First-principles data

At the r2SCAN level, bilayer Ruddlesden–Popper La327 (Cmcm) shows an energy of formation of -2.78 eV/atom.
According to r²SCAN+rVV10, Na7Al3O8 (P-1) has an energy of formation of -2.40 eV/atom.
According to r²SCAN+rVV10, Y2PdSn (P2_1/m) has an energy of formation of -0.91 eV/atom.
At the r²SCAN+rVV10 level, C2H6TeSBr4 (P-1) shows an energy of formation of -0.28 eV/atom.
According to r2SCAN, K2PbF4 (P2_1/c) has an energy of formation of -2.75 eV/atom.
According to r2SCAN, AgAl3As2Se2 (Fmm2) has an energy of formation of -0.62 eV/atom.
According to r2SCAN, CdZn4S5 (Imm2) has an energy of formation of -0.94 eV/atom.
According to r2SCAN, calcium cyanate (CaC2O2N2) (R3c) has an energy of formation of -1.35 eV/atom.
At the r²SCAN+rVV10 level, Zn2BiN (Pnma) (spin-unpolarized) shows an energy of formation of 0.09 eV/atom.
At the LDA level, LaNiSb (P6_3/mmc) shows an energy of formation of -0.89 eV/atom.
At the r2SCAN level, Ce3Al4Si6 (P-3m1) shows an energy of formation of -0.49 eV/atom.
At the r²SCAN+rVV10 level, Ag2MgSnTe4 (I-42m) shows an energy of formation of -0.34 eV/atom.
According to r2SCAN, Y3NiAlTe7 (P6_3) has an energy of formation of -1.12 eV/atom.
At the r2SCAN level, V3CSb (Cmcm) shows an energy of formation of -0.36 eV/atom.
At the r²SCAN+rVV10 level, Ni3Sn-type Mg3Cd shows an energy of formation of -0.08 eV/atom. Experimentally, it has a formation enthalpy of -22 kJ/mol for Mg3Cd (D019).
According to r2SCAN, Sr3CaS4 (Cmmm) has an energy of formation of -2.45 eV/atom.